Compound, Symmetry, experiment, Theory, Result
LuSF, P213, "LuSF (hexagonal β, P63/mmc): density = 6.73 g/cm³ (X-ray density)", r2SCAN meta-GGA, density 7.03 g/cm³; energy above competing phases 25 meV/atom; cohesive energy 5.94 eV/atom
MoScAs, Pnma, -, r2SCAN meta-GGA, density 6.99 g/cm³; cohesive energy 5.00 eV/atom; states at Fermi level 0.395 per eV per atom